## single Rh adatom on Si(100)-(2×1), with one NH2 and one H on each dimer, and every NH2 on the same side of the row, including any reaction with the surface
DFT-PBEsol results
remark: the same calculation in r2SCAN+rVV10 missed its lab check; may include a change of the surface itself; an atom lies within the surface; it reacts with the surface, and a lower structure may well be missing
adatom adsorption energy vs. free atom, sign chosen so that positive means bound: 6.01 eV